r2SCAN meta-GGA run on Ca4AsP11 in P1, -2% biaxial strain in the (100) plane finished: energy relative to the unstrained cell = 4.304 meV/atom, mean in-plane stress, positive in tension = -1.548 GPa